Task: estimate the DFT-r2SCAN result for a (100)-oriented orthorhombic TmRuGe surface in Pnma, No. 62 (Tm termination above Ru).
Answer: work function φ 2.83 eV